Calculated properties

| Formula | Symmetry | Functional | Magnetic moment [μB per atom] |
|---|---|---|---|
| K3TaTe4 | R3c | PBE | 0.00 |
| TaCo2Be | No. 225 | PBE | 0.24 |
| Sc2TiBeC4 | No. 71 | r2SCAN | 0.00 |
| Cs2Cd3Se4 | No. 72 | PBE | 0.00 |
| BaCdS2 | No. 62 | r2SCAN | 0.00 |
| CsBa2ZrS4F | No. 140 | r2SCAN | 0.00 |
| VIBr | No. 109 | r²SCAN+U | 0.00 |
| Ta6V2O11 | P-3m1 | PBE | 0.00 |
| LuAcO3 | No. 62 | r2SCAN | 0.00 |
| KScV3O5 | No. 6 | r²SCAN+U | 0.00 |
| rubidium hydride | No. 63 | r²SCAN+rVV10 | 0.00 |
| Rb2CdCl4 | I4/mmm | r2SCAN | 0.00 |
| MgMn | No. 221 | r2SCAN | 0.00 |
| ScMn3FeIr5 | No. 109 | r2SCAN | 0.00 |
| Mg4ZnO5 | No. 12 | r²SCANh | 0.00 |
| Rb2GeBr5Cl | No. 107 | HSE06+D3 | 0.00 |